Computed values

Zr2PtSi2 (P4/mbm), (100) surface, 6.3 Å film / v2-sregTM / conduction band minimum below the vacuum level 3.72 eV